Simulation summary

We ran r²SCAN on Fe4AsP (space group Imma) (remark: not the ground state) and found that its atomic volume is 12 Å³/atom.

When tetragonal ordered Mg<sub>0.2</sub>Hg<sub>0.8</sub>Te (space group I-4m2, #119) is calculated with r²SCAN, the wavenumber of the lowest-lying optical phonon at the Brillouin zone centre (negative if imaginary) is 16.09 cm^-1.

We ran GGA-PBEsol on tetragonal ScPdGa<sub>5</sub> (space group P4/mmm, #123) and found that its wavenumber of the lowest-lying optical phonon at the Brillouin zone centre (negative if imaginary) is 89.01 cm^-1, its 300 K lattice-scattering resistivity in the basal plane is 13.10 μΩ-cm, its ρ<sub>ph</sub>(300 K) along c is 31.89 μΩ-cm, its electron-phonon coupling strength λ is 0.487 and its electronic mean free path ℓ at 300 K is 7.626 nm.

We ran GGA-PBEsol on tetragonal BaAgPO<sub>4</sub> (space group I-4, #82) (remark: doubtful) and found that its directional harmonic mean hole mass ⟨1/m<sub>h</sub>*⟩⁻¹ is 6.880 m0.

When orthorhombic KNaCa<sub>2</sub>Cl<sub>2</sub>Br<sub>4</sub> (space group Amm2, #38) is calculated with r²SCAN+D3(BJ), the heat of formation is -2.4 eV per atom.

Experiment gives SnTe (cubic, Fm-3m) a density of 6.5 g/cm³ (298 K). We ran r²SCAN+rVV10 on orthorhombic SnTe (space group Pnma, #62) and found that its unit-cell edge length a is 12.24 Å, its cell parameter along the b axis is 4.420 Å, its c-axis lattice parameter is 4.768 Å, its ρ<sub>calc</sub> is 6.344 g cm⁻³, its average nearest-neighbor distance ⟨d<sub>NN</sub>⟩ is 2.947 Å and its smallest first-neighbour distance of tellurium is 2.947 Å.

When tetragonal Nb<sub>4</sub>W (space group I4/m, #87) (under biaxial strain of +0.75% in the (001) plane) is calculated with MACE-MPA-0 (machine-learned potential), the atomic volume is 18 Å³/atom.

When InGaAl4Sb6 (space group P3m1) is calculated with HSE, the calculated band-gap energy is 0.8 eV.

We ran GGA-PBEsol on hexagonal Ti<sub>3</sub>Fe<sub>2</sub>Ga<sub>3</sub> (space group P-62m, #189) and found that its K<sub>0</sub> is 152 GPa.

We ran HSE on tetragonal Sr<sub>2</sub>HFCl<sub>2</sub> (space group P-4m2, #115) and found that its calculated band-gap energy is 5.6 eV.

When tetragonal Cu<sub>2</sub>La<sub>2</sub>Sb<sub>2</sub>N (space group I4/mmm, #139) is calculated with PET-OMAD-S (machine-learned potential), the atomic volume is 22 Å³/atom.

When Au2Ag2SnSb (space group I4mm) (on the lattice of Au2Cu2SnSb) is calculated with GGA-PBEsol, the wavenumber of the lowest-lying optical phonon at the Brillouin zone centre (negative if imaginary) is 53.33 cm^-1.